Formula & Space group & System & Functional & Remark & Ionization potential (IP) [eV] & observed \\
\hline
(11-20)-oriented ordered Ga$_{0.5}$Al$_{0.5}$N surface & R3m, No. 160 & 4.7 Å thick layer & PBE+D4 & - & 5.32 & - \\
(0 1 0)-oriented In$_3$P$_2$Sb surface & Imm2, No. 44 & 13.1 Å thick layer & DFT-HSE06 & - & 4.97 & - \\
LiAlO$_2$ (lithium aluminum oxide) & P4$_1$2$_1$2, No. 92 & (0 0 1) surface, 7.8 Å thick layer & DFT-PBEsol & - & 6.32 & - \\
(0 1 0)-oriented ordered LiGa$_{0.5}$Al$_{0.5}$O$_2$ surface & C2/m, No. 12 & 4.3 Å thick layer & PBE+D3(BJ) & - & 5.31 & - \\
(10-10)-oriented hexagonal gallium phosphide surface & - & 13.5 Å thick layer & revPBE & - & 5.13 & GaP (F-43m): ionisation energy = 6.05 eV \\
(1 0 0)-oriented ordered Ge$_{0.5}$Si$_{0.5}$O$_2$ surface & Pmn2$_1$, No. 31 & 6.9 Å thick layer & PBE+D3(BJ) & - & 6.71 & - \\
Y2O3 & Pccn & (010) surface, 6.1 Å film & DFT-PBEsol & - & 5.74 & - \\
(11-20)-oriented GaInNAs surface & P3m1, No. 156 & 3.7 Å thick layer & DFT-PBE & - & 5.13 & - \\
aluminum bismuth oxide AlBiO$_3$ & R-3, No. 148 & (11-20) surface, 5.0 Å thick layer & HSE03 & - & 6.67 & - \\
In2Ga3Sb5 & Imm2 & (100) surface, 8.9 Å film & DFT-PBEsol & - & 4.59 & - \\
ordered InSe$_{0.5}$S$_{0.5}$ & R3m, No. 160 & atomically thin sheet, layer count 4 & optB88-vdW & doubtful & 6.27 & - \\
ordered AlTe$_{0.5}$S$_{0.5}$ & - & atomically thin sheet & DFT (LDA) & doubtful & 5.01 & - \\